Simulation summary

orthorhombic HfSi2 [Cmcm, No. 63], C49, cell axes c < a < b, [100] tensile loading with transverse stresses relaxed to zero / r2SCAN / lowest phonon frequency at 7.5% tensile strain (small-supercell wavevectors, translational modes excluded, negative if imaginary) 2.45 THz / lowest phonon frequency at 10% tensile strain (small-supercell wavevectors, translational modes excluded, negative if imaginary) 0.86 THz